Computed values

Within RPBE-D3(0) on r²SCAN+rVV10 geometries, one NH3 molecule on free-standing graphene with a six-atom hole (one ring) (dissociated and chemisorbed) (remark: one such state, which may not be the lowest) is found to have a size of the largest atomic moment that opposes the main one (in its PAW sphere) of 0.51 μB and a size of the largest atomic moment (in its PAW sphere) of 0.51 μB.